The reaction Zr* + F* + SiI4(g) → ZrI* + SiFI3(g) at a top Zr atom (originally bonded to 6 F) on β-ZrF4(100) (1.54 nm² cell) was studied in RPBE//r2SCAN+rVV10 (remark: not checked against measurements), where its energy of reaction for ligand uptake equals 0.10 eV.
Within HSE06-D3(BJ)//r2SCAN+rVV10, the reaction Hf(hfac)3* + Hhfac(g) → Hf(hfac)4* + H* (on O) at a top Hf atom (originally bonded to 5 O) on bare a-HfO$_{2}$ slab (1.19 nm² cell) (remark: not checked against measurements; a state may be metastable; crowded by its periodic images; one patch of a glass that a learned potential made) is found to have an energy of reaction for ligand uptake of -0.69 eV.
The reaction Zn(OCH3)* + F* + Si(CH3)3(OCH3)(g) → Zn(OCH3)2* + SiF(CH3)3(g) at a top Zn atom (originally bonded to 4 F and 1 O) on fluorinated wurtzite ZnO (10$\bar{1}$0) surface with an F coverage of 11.9 nm⁻² (1.34 nm² cell) was studied in RPBE//r2SCAN+rVV10 (remark: not checked against measurements; the surface is metastable, as it has a lower form), where its energy of reaction for ligand uptake equals 0.06 eV.
Within HSE06-D3(BJ)//r2SCAN+rVV10, the reaction Ga(SCH3)2* + F* + CH3SH(g) → Ga(SCH3)3* + HF(g) at a top Ga atom (originally bonded to 3 F and 2 O) on (010) surface of fluorinated β-Ga$_{2}$O$_{3}$, 11.6 F atoms/nm² (1.37 nm² cell) (remark: not checked against measurements; a state may be metastable; the surface is metastable, as it has a lower form) is found to have an energy of reaction for ligand uptake of -0.12 eV.
The reaction Ga* + F* + HCl(g) → GaCl* + HF(g) at a top Ga atom (originally bonded to 3 N and 3 F) on GaN(0001), with three F for every four top Ga atoms (1.40 nm² cell) was studied in RPBE//r2SCAN+rVV10 (remark: not checked against measurements; the polar slab has an unscreened field), where its energy of reaction for ligand uptake equals -0.31 eV.
Within r2SCAN+rVV10, the reaction CuCl* + PF3(g) → CuCl(PF3)* at the added Cu atom (originally bonded to 3 Cu) on (111) surface of copper with one adatom (1.37 nm² cell) (remark: not checked against measurements) is found to have an energy of reaction for ligand uptake of -1.16 eV.
Within HSE06-D3(BJ)//r2SCAN+rVV10, the reaction Si* + F* + CH4(g) → Si(CH3)* + HF(g) at a top Si atom (originally bonded to 3 N and 1 F) on β-Si$_{3}$N$_{4}$(0001) (θ_F = 6.0 nm⁻², θ_NH = 6.0 nm⁻²) (1.50 nm² cell) (remark: not checked against measurements) is found to have an energy of reaction for ligand uptake of 1.59 eV.
The reaction Sc(acac)2* + F* + Hacac(g) → Sc(acac)3* + HF(g) at a top Sc atom (originally bonded to 5 F) on fivefold site on the (100) surface of ScF$_{3}$ (1.62 nm² cell) was studied in ωB97M-V//r2SCAN+rVV10 (remark: not checked against measurements; a state may be metastable; crowded by its periodic images; includes a rearrangement of the surface), where its energy of reaction for ligand uptake equals 1.62 eV.
The reaction Ru(HCOO)2* + HCOOH(g) → Ru(HCOO)3* + 0.5 H2(g) at the added Ru atom (originally bonded to 3 Ru) on (0001) surface of ruthenium with one adatom (1.57 nm² cell) was studied in RPBE//r2SCAN+rVV10 (remark: not checked against measurements; a state may be metastable; its electronic state is in doubt), where its energy of reaction for ligand uptake equals 0.07 eV.
The reaction In* + F* + SiBr4(g) → InBr* + SiFBr3(g) at a top In atom (originally bonded to 3 O and 3 F) on fluorinated (111) surface of cubic bixbyite In$_{2}$O$_{3}$, 3.4 F atoms/nm² (1.78 nm² cell) was studied in r2SCAN+rVV10 (remark: not checked against measurements), where its energy of reaction for ligand uptake equals -1.12 eV.
The reaction Mn(acac)* + Cl* + Hacac(g) → Mn(acac)2* + HCl(g) at a top Mn atom (originally bonded to 5 Cl) on (10$\bar{1}$4)-oriented MnCl$_{2}$ surface (1.58 nm² cell) was studied in HSE06-D3(BJ)//r2SCAN+rVV10 (remark: not checked against measurements), where its energy of reaction for ligand uptake equals 0.19 eV.
Within r2SCAN+rVV10, the reaction Y* + TMEDA(g) → Y(TMEDA)* (TMEDA = tetramethylethylenediamine) at a top Y atom (originally bonded to 8 F) on YF3(010) (1.66 nm² cell) (remark: not checked against measurements) is found to have an energy of reaction for ligand uptake of -1.37 eV.
Within r2SCAN+rVV10, the reaction La(CO)* + CO(g) → La(CO)2* at a top La atom (originally bonded to 9 F) on (0001)-oriented LaF$_{3}$ surface (1.33 nm² cell) (remark: not checked against measurements; a state may be metastable) is found to have an energy of reaction for ligand uptake of 2.35 eV.
The reaction Zr(Me2amd)* + F* + H(Me2amd)(g) → Zr(Me2amd)2* + HF(g) (Me2amd = N,N'-dimethylacetamidinate) at a top Zr atom (originally bonded to already come out onto the surface, 6.4 Å from its site, and has 6 F) on fluorinated monoclinic ZrO2(-111), with 18.0 F per nm² (in a rebuilt form of the surface, 1.33 nm² cell) was studied in r2SCAN+rVV10 (remark: not checked against measurements; includes a rearrangement of the surface; the surface has many rebuilt forms, and lower ones may exist; the surface is metastable, as it has a lower form), where its energy of reaction for ligand uptake equals -0.18 eV.
The reaction Zn* + F* + CH4(g) → Zn(CH3)* + HF(g) at the added Zn atom (originally bonded to 5 F) on ZnF2(110) with one added ZnF2 unit (1.65 nm² cell) was studied in HSE06-D3(BJ)//r2SCAN+rVV10 (remark: not checked against measurements), where its energy of reaction for ligand uptake equals 1.10 eV.
The reaction Al* + F* + Ga(NMe2)3(g) → Al(NMe2)* + GaF(NMe2)2(g) at a top Al atom (originally bonded to 3 O and 3 F) on fluorinated (0001)-oriented alpha-phase Al$_{2}$O$_{3}$, fluorine areal density 15.3×10¹⁴ cm⁻² (1.37 nm² cell) was studied in HSE06-D3(BJ)//r2SCAN+rVV10 (remark: not checked against measurements), where its energy of reaction for ligand uptake equals 1.14 eV.
The reaction Hf(hfac)* + F* + Hhfac(g) → Hf(hfac)2* + HF(g) at the added Hf atom (originally bonded to 6 F) on HfF4(100) with one added HfF4 unit (1.52 nm² cell) was studied in RPBE//r2SCAN+rVV10 (remark: not checked against measurements), where its energy of reaction for ligand uptake equals 0.53 eV.
The reaction Al* + pyridine(g) → Al(py)* (py = pyridine) at a top Al atom (originally bonded to 5 F) on five-coordinate site of α-AlF$_{3}$(01$\bar{1}$2) (1.92 nm² cell) was studied in HSE06-D3(BJ)//r2SCAN+rVV10 (remark: not checked against measurements), where its energy of reaction for ligand uptake equals -2.14 eV.
Within r2SCAN+rVV10, the reaction Cr(acac)* + Hacac(g) → Cr(acac)2* + H* (on O) at a top Cr atom (originally bonded to 5 O) on clean (01$\bar{1}$2) surface of Cr$_{2}$O$_{3}$ (1.32 nm² cell) (remark: not checked against measurements; a state may be metastable; crowded by its periodic images) is found to have an energy of reaction for ligand uptake of -1.71 eV.
The reaction Hf(C2H5)2* + F* + Zn(C2H5)2(g) → Hf(C2H5)3* + ZnF(C2H5)(g) at a top Hf atom (originally bonded to 6 F) on non-crystalline HfF$_{4}$ (1.39 nm² cell) was studied in r2SCAN+rVV10 (remark: not checked against measurements; one site of one small amorphous model), where its energy of reaction for ligand uptake equals 1.63 eV.
The reaction Ba(acac)* + F* + Sn(acac)2(g) → Ba(acac)2* + SnF(acac)(g) at a top Ba atom (originally bonded to 7 F) on (111)-oriented BaF$_{2}$ surface (1.48 nm² cell) was studied in RPBE//r2SCAN+rVV10 (remark: not checked against measurements), where its energy of reaction for ligand uptake equals 0.56 eV.
Within ωB97M-V//r2SCAN+rVV10, the reaction Mg(acac)* + Hacac(g) → Mg(acac)2* + H* (on O) at a top Mg atom (originally bonded to 5 O) on clean (100) surface of MgO (1.41 nm² cell) (remark: not checked against measurements; a state may be metastable; crowded by its periodic images) is found to have an energy of reaction for ligand uptake of -1.34 eV.
Within ωB97M-V//r2SCAN+rVV10, the reaction Zn(NMe2)* + Cl* + HNMe2(g) → Zn(NMe2)2* + HCl(g) at a top Zn atom (originally bonded to 4 Cl) on δ-ZnCl$_{2}$ cut to expose its (100) plane (1.82 nm² cell) (remark: not checked against measurements) is found to have an energy of reaction for ligand uptake of 0.80 eV.
Within ωB97M-V//r2SCAN+rVV10, the reaction Ni* + Cl* + Hhfac(g) → Ni(hfac)* + HCl(g) at a top Ni atom (originally bonded to 5 Cl) on (10$\bar{1}$4)-oriented NiCl$_{2}$ surface (1.44 nm² cell) (remark: not checked against measurements) is found to have an energy of reaction for ligand uptake of 0.30 eV.